Computed values

Within r2SCAN ΔSCF on r2SCAN+rVV10 geometries, a C atom (in C6H15O6Si; bonded to 3 H and C; one of 3 alike) of the adsorbed product of the step O-Si(OEt)3* + O3 → O-Si(OEt)2(OCHMe-OOOH)* (earlier: Si(OEt)4 binds at O-H and loses OEt as EtOH) on OH-terminated α-cristobalite SiO2(101) bearing 4.9 single Si–OH groups per square nanometer (adsorbed at a surface density of 0.61 × 10¹⁴ per cm²) (remark: not checked against measurements; the product may have lower forms) is found to have a C 1s BE shift relative to C bonded to 3 H and C in isolated gas-phase Si(OEt)4 of 0.31 eV, an initial-state part of the C 1s shift (relative to C bonded to 3 H and C in gaseous Si(OEt)4) of 0.83 eV and a final-state (screening) part of the C 1s shift (relative to C bonded to 3 H and C in gaseous Si(OEt)4) of -0.52 eV. Within PBEsol ΔSCF on r2SCAN+rVV10 geometries, a C atom (in C2H6ClSi; bonded to 3 H and Si; one of 2 alike) of reacted SiMe2Cl2 (split into C2H6ClSi (on Hf and O) and Cl (on Hf)) on HfO2(-111) (monoclinic, clean surface) (adsorbed at a surface density of 0.76 × 10¹⁴ per cm²) (remark: not checked against measurements; other products may be lower) is found to have a core-level C 1s binding-energy shift (relative to C bonded to 3 H and Si in gaseous SiMe2Cl2) of -0.77 eV.